DFT results

Compound	Case	Theory	Remark	Lower limit of log10 of the uptake rate on Cu(111) over that on Si3N4 (150 °C)	Lower limit of log10 of the uptake rate on Cu(111) over that on Si3N4 (250 °C)	Lower limit of log10 of the uptake rate on Cu(111) over that on Si3N4 (350 °C)	Upper limit of log10 of the uptake rate on Cu(111) over that on Si3N4 (150 °C)	Upper limit of log10 of the uptake rate on Cu(111) over that on Si3N4 (250 °C)	Upper limit of log10 of the uptake rate on Cu(111) over that on Si3N4 (350 °C)
clean Cu(111) vs. a-Si3N4, σ(NH2) = 4.3 nm⁻², σ(NH) = 4.3 nm⁻²	initial uptake of trimethylaluminium with no inhibitor, under 10 Pa of precursor	transition-state theory on r²SCAN+rVV10 (no better than guessing on published processes)	this method missed its lab check on sticking probabilities; first steps on ideal surfaces, not a film's selectivity; one patch of a glass that a learned potential made; the limits are for a further step that takes 1 s or no time; the slab has a lower form; this approach missed its lab check on selectivity; uptake on Cu(111) may be too high	-2.6	-2.6	-2.0	0.0	0.4	1.2